First-principles data

Within r²SCAN, PdCa<sub>3</sub>P<sub>2</sub>(101) surface (Pnma) is found to have a surface energy σ of 0.72 J m⁻².

Within r²SCAN, the (111) surface of Ba3SeO6 (C2/m) (remark: about 1.6 eV less on a face of like energy) is found to have a semi-local DFT ionization potential (IP) of 5.39 eV and an electron affinity (semilocal DFT) of 1.94 eV.

Within the study of doping limits (r2SCAN, against HSE06's band edges), Ag2GeS3 (Cmc21) is found to have a p-type Fermi level limit above E<sub>v</sub> of -0.19 eV.

Within r²SCAN, GeIrTe (Pbca) is found to have a density ρ of 10.89 g/cm³ and a cohesive energy of 4.87 eV atom⁻¹.

Within r²SCAN, Au<sub>2</sub>Sr<sub>4</sub>BaO<sub>8</sub> (I4/mmm) is found to have a density ρ of 7.16 g/cm³, an energy relative to competing phases of -7 meV atom⁻¹ and a cohesive energy of 4.78 eV atom⁻¹.

Within HSE06, V<sub>8</sub>CrCa<sub>7</sub>O<sub>16</sub> (P1) is found to have a formation energy of -2.65 eV atom⁻¹.

Within r2SCAN0, Ca<sub>2</sub>BaO<sub>3</sub> (P-3m1) is found to have a computed direct gap E<sub>g</sub>^dir of 5.09 eV, a density ρ of 4.63 g/cm³ and an energy relative to competing phases of 90 meV atom⁻¹.

Within r2SCAN+rVV10, an O interstitial in Cu<sub>3</sub>SbTe<sub>4</sub> (I-42m) (remark: with the framework broken) is found to have a binding energy of a single interstitial O atom of 0.60 eV.

LaSi<sub>2</sub>P<sub>6</sub> (Cmc2<sub>1</sub>) was studied in r²SCAN, where its density ρ equals 3.34 g/cm³, its energy relative to competing phases equals -23 meV atom⁻¹ and its cohesive energy equals 4.30 eV atom⁻¹.

A H interstitial in In<sub>8</sub>PdCa<sub>2</sub> (P4/mmm) was studied in r²SCAN, where its binding energy of a single interstitial H atom equals -0.46 eV, its relaxation volume of one H interstitial equals 5.9 Å^3 and its ΔM<sub>tot</sub> of the cell on adding one H atom equals 0.00 μB.

Within GW (G₀W₀@r2SCAN), GeAsSe (Pnna) (start: r²SCAN) is found to have a computed band-gap energy of 2.55 eV.

Within r²SCAN, interstitial C in Ni4B3 (C2/c) is found to have a binding energy of a single interstitial C atom of -2.61 eV, a relaxation volume of one C interstitial of 5.7 Å^3 and a ΔM<sub>tot</sub> of the cell on adding one C atom of 0.00 μB.